Computed values

When the (10-11) surface plane of thallium antimony telluride (TlSbTe2) (space group R-3m, no. 166) (top layer a half layer of Sb, then Te, from the bulk band edges) is calculated with DFT-HSE06, the ionization energy is 4.34 eV.

When O vacancy in ZrOS (space group P213) is calculated with DFT-HSE06 (remark: further charges may be stable), the trap level E_t − E_v (+1/+2) is 1.77 eV, the trap depth E_c − E_t (+1/+2) is 1.77 eV, the trap level E_t − E_v (0/+1) is 2.28 eV and the trap depth E_c − E_t (0/+1) is 1.26 eV.

When an In_Zn center in Al10 O16 Zn1 (space group R3m, no. 160) (in the growth that favours it most) is calculated with r2SCAN with HSE06 band edges, the formation energy for E_F in the middle of the band gap is 0.46 eV.

We ran DFT-r2SCAN on the (10-10) surface plane of Al2 Ge2 Sr1 (space group P-3m1, no. 164) (top layer AlGe, then AlGe) and found that its E_vac − E_F is 5.16 eV.

We ran DFT-r2SCAN on the (100) surface of CaMg2Ga (space group Cmcm) (ending in CaMg2Ga over CaMg2Ga) and found that its perpendicular relaxation of the outermost gallium atoms away from the slab's central plane is -0.09 angstrom, its perpendicular relaxation of the outermost magnesium atoms away from the slab's central plane is -0.12 angstrom and its perpendicular relaxation of the outermost calcium atoms away from the slab's central plane is -0.07 angstrom.

When a V_Ni^0 center in Ga4 Ni1 Y1 (space group Cmcm, no. 63) (Ni-rich) is calculated with DFT-r2SCAN, the E_f is 1.25 eV.

We ran DFT-r2SCAN on the (111) surface plane of thiospinel NiRh2S4 (top layer a half layer of Rh, then Ni) and found that its E_surf is 1.00 J/m^2.

When the (010) surface plane of Al1 Cu1 S1 Te1 (space group Cc, no. 9) (top layer Al, then TeS, from the bulk band edges) is calculated with DFT-r2SCAN, the ionization energy is 5.14 eV.

We ran r2SCAN+rVV10 with HSE06 band edges on Se vacancy in Ag2SnTeSe2 (space group Cmc21) (in the growth that favours it most) (remark: further charges may be stable) and found that its energy of formation for net charge 0 with the electron chemical potential at the VBM is 0.89 eV.

We ran HSE06 on a learned potential's paths on barium vacancy hopping in CaFe2O4-type BaLa2O4 (ion charge: 2, path: the easiest) and found that its activation energy for migration is 0.60 eV.

We ran r2SCAN on a learned potential's paths on Ba migration by the vacancy mechanism in rhombohedral BaTiO3 (space group R3m) (charge: 2, path: the easiest) and found that its activation energy for migration is 4.37 eV.

We ran DFT-r2SCAN on the (110) surface plane of Ba1 Pd1 Si1 (space group P213, no. 198) (top layer Ba, then Ba1 Pd1 Si1) and found that its perpendicular relaxation of the outermost barium atoms away from the slab's central plane is -0.17 angstrom.